Computed values

Li2Ac3Rh7 (R-3m, No. 166) by r²SCAN -> E_f -0.47 eV/atom
RhInSn (I4/mmm, No. 139) by r²SCAN -> E_f -0.42 eV/atom
ThRhBC(001) surface (P4/nmm, No. 129) by r²SCAN -> work function 2.95 eV
Rb2Cd2O3 (C2/m, No. 12) by r2SCAN+rVV10 -> volumetric mass density 5.36 g/cm³, energy relative to competing phases 22 meV per atom, cohesive energy 3.12 eV/atom